When PtPdSi2 (P21/m, no. 11) is calculated with r2SCAN, the density of electronic states g(E) within roughly 0.4 eV on either side of the Fermi level is 0.247 states/eV per atom.
When Nb_W in TaWS4 (P-6m2, no. 187) (1 in 4) is calculated with LDA (remark: doubtful), the density of electronic states g(E) within roughly 0.4 eV on either side of the Fermi level is 0.444 states/eV per atom.
When Hf_Y in YCuAsP (P4/nmm, no. 129) (1 in 8) is calculated with PBEsol, the density of electronic states g(E) within roughly 0.4 eV on either side of the Fermi level is 0.179 states/eV per atom.
When Ti4MoN5 (C2/m) is calculated with PBEsol, the density of electronic states g(E) within roughly 0.4 eV on either side of the Fermi level is 0.411 states/eV per atom.
We ran LDA on O_i^{×} in ε-dititanium nitride (24-atom cell) and found that its density of electronic states g(E) within roughly 0.4 eV on either side of the Fermi level is 0.481 states/eV per atom.
When ordered Ba0.5Sr0.5Si6 (Amm2, no. 38) is calculated with LDA, the density of electronic states g(E) within roughly 0.4 eV on either side of the Fermi level is 0.286 states/eV per atom and the mixing enthalpy with respect to Cmcm SrSi6 and Cmcm BaSi6 is 0.860 meV atom⁻¹.
When Hf4BNO2 (P2/m) is calculated with PBE, the density of electronic states g(E) within roughly 0.4 eV on either side of the Fermi level is 0.290 states/eV per atom.
We ran PBE+D3(BJ) on Ag5Pb2O6 (P-31m, no. 162) and found that its density of electronic states g(E) within roughly 0.4 eV on either side of the Fermi level is 0.117 states/eV per atom.
We ran r2SCAN on Ti4C3N (R-3m, no. 166) and found that its density of electronic states g(E) within roughly 0.4 eV on either side of the Fermi level is 0.199 states/eV per atom.
We ran r2SCAN on C_i^{×} in ordered Ge0.5Si2Sn0.5C2 (Cm, no. 8) (30-atom cell) (remark: doubtful: the average over energy may be far from the value at the Fermi level itself, and can even change the other way) and found that its density of electronic states g(E) within roughly 0.4 eV on either side of the Fermi level is 0.033 states/eV per atom.
When Ag3AsS4 (P-43m) is calculated with LDA (remark: doubtful), the density of electronic states g(E) within roughly 0.4 eV on either side of the Fermi level is 0.178 states/eV per atom.
When rock-salt tin monophosphide (Fm-3m, no. 225) is calculated with LDA, the density of electronic states g(E) within roughly 0.4 eV on either side of the Fermi level is 0.354 states/eV per atom.
We ran PBE+D3 on ordered HgGaSe1.5Te0.5 (P3m1, no. 156) and found that its density of electronic states g(E) within roughly 0.4 eV on either side of the Fermi level is 0.430 states/eV per atom.
We ran LDA on Ti3B2Si (P63/mmc, no. 194) and found that its density of electronic states g(E) within roughly 0.4 eV on either side of the Fermi level is 0.587 states/eV per atom.
We ran LDA on ordered W0.5Mo0.5Co3 (P-6m2, no. 187) and found that its density of electronic states g(E) within roughly 0.4 eV on either side of the Fermi level is 0.979 states/eV per atom and its highest spin moment of any atom is 0.005 μ_B.
When ordered Ta0.5Nb0.5N (Pmc21, no. 26) is calculated with LAK, the density of electronic states g(E) within roughly 0.4 eV on either side of the Fermi level is 0.305 states/eV per atom.
We ran vdW-DF-C09 on zirconium nitride (P63/mmc, no. 194) (under +0.8% of biaxial strain in the (0001) plane) and found that its density of electronic states g(E) within roughly 0.4 eV on either side of the Fermi level is 0.255 states/eV per atom.
When SrSi6 (Cmcm, no. 63) is calculated with LDA, the density of electronic states g(E) within roughly 0.4 eV on either side of the Fermi level is 0.266 states/eV per atom.
When Sn_Bi in CdGeBi2 (P-4m2, no. 115) (6.25% Sn) is calculated with BLYP, the density of electronic states g(E) within roughly 0.4 eV on either side of the Fermi level is 0.547 states/eV per atom.
We ran PBE on zinc-blende tantalum carbide and found that its density of electronic states g(E) within roughly 0.4 eV on either side of the Fermi level is 0.373 states/eV per atom.
When Va_Ga^{×} (site 4 of 4) in Ga6SbBi5 (Pmm2, no. 25) (24-atom cell) is calculated with PBEsol, the density of electronic states g(E) within roughly 0.4 eV on either side of the Fermi level is 0.359 states/eV per atom.
We ran PBEsol on Va_C^{×} (next to 1 Si and 3 W) in WSiC2 (P3m1, no. 156) (36-atom cell) and found that its density of electronic states g(E) within roughly 0.4 eV on either side of the Fermi level is 0.290 states/eV per atom.
When Al substituting for Si in Pd2Ni2SiGe3 (Pm) (1 in 4) is calculated with PBEsol, the density of electronic states g(E) within roughly 0.4 eV on either side of the Fermi level is 0.317 states/eV per atom.
We ran PBE on a neutral Ti vacancy in rock-salt TiC (Fm-3m) (32-atom cell) and found that its density of electronic states g(E) within roughly 0.4 eV on either side of the Fermi level is 0.249 states/eV per atom.
We ran r2SCAN on Sr2TiTaO6 (P4/mmm, no. 123) and found that its density of electronic states g(E) within roughly 0.4 eV on either side of the Fermi level is 0.209 states/eV per atom.
When Hf_Ta in ordered TiTa0.5Nb0.5Ru2 (P4/mmm, no. 123) (1 in 4) is calculated with PBEsol (remark: doubtful), the density of electronic states g(E) within roughly 0.4 eV on either side of the Fermi level is 0.727 states/eV per atom.
When Al_Co (next to 10 Co and 2 Ru) in RuCo6 (C2/m, no. 12) (16.7% Al) is calculated with r2SCAN, the density of electronic states g(E) within roughly 0.4 eV on either side of the Fermi level is 0.767 states/eV per atom, the spin polarization near the Fermi level is -43.43 %, the total magnetic moment per cell is 9.29 μ_B and the highest spin moment of any atom is 1.788 μ_B.
We ran BLYP on ZrBrCl (P4/nmm, no. 129) (remark: doubtful) and found that its density of electronic states g(E) within roughly 0.4 eV on either side of the Fermi level is 1.331 states/eV per atom.
We ran RPBE on C substituting for N in HfTiBN (R3m) (25% C) and found that its density of electronic states g(E) within roughly 0.4 eV on either side of the Fermi level is 0.274 states/eV per atom.
When Bi_V^{×} in BiVP2Br2 (Pm, no. 6) (24-atom cell) is calculated with PBE+D3(BJ), the density of electronic states g(E) within roughly 0.4 eV on either side of the Fermi level is 0.366 states/eV per atom.
We ran LAK on anti-CdI2-type Ti2O (P-3m1) and found that its density of electronic states g(E) within roughly 0.4 eV on either side of the Fermi level is 0.344 states/eV per atom.
When Cd_Ga in In2GaTe2Se (P3m1, no. 156) (1 in 4) is calculated with PBEsol, the density of electronic states g(E) within roughly 0.4 eV on either side of the Fermi level is 0.375 states/eV per atom.